Computed values

When niobium diffusing interstitially in nickel silicide (NiSi) (#62) (axes b < a < c) is calculated with DFT-r2SCAN, the Bader charge on Nb at the saddle point is 1.04 e, the magnetic moment of Nb at the transition state is 0 μB, the transition-state relaxation volume is 25.7 Å³, the d_min(Nb-Si) at the TS is 2.42 Å and the d_min(Nb-Ni) at the TS is 2.56 Å.
We ran DFT-r2SCAN on interstitial-type In defect near the boundary of non-crystalline HfO₂ on non-crystalline InGaZn₄O₇ (2.7 Å into the amorphous HfO2 from interface 1, bonded to 5 O at charge +3, bonded to 2 Hf + 3 O at charge +1) (remark: one site in one model; not converged with the cell's size; the same calculation in HSE06 missed its lab check) and found that its effective electron correlation energy, U_eff, of the defect in charge state +2 is -1.85 eV.
We ran RPBE//rev-vdW-DF2 on surface decomposition of MoOBr* to MoBr* + O* on the Si termination of Mo₅Si₃(110) (remark: the saddle has no imaginary mode on a rigid slab) and found that its intrinsic activation energy of the surface step, from the adsorbed reactant is 0.06 eV.
When the gas-phase addition RuOF4 + SiH2Cl2 → Ru(SiH2ClO)ClF4 is calculated with ωB97M-V on a saddle from the learned potential OrbMol-v2 (remark: not checked against measurements; DFT didn't confirm this saddle), the E(TS) − E(separated reactants), triplet path is 145.3 kJ/mol.